DFT results

compound; symmetry; method; density of states within about 0.2 eV of the Fermi level [states/eV per atom]
tetragonal Hg1 Pb3 S2 Te2; P4/mmm; revTPSS; 0.319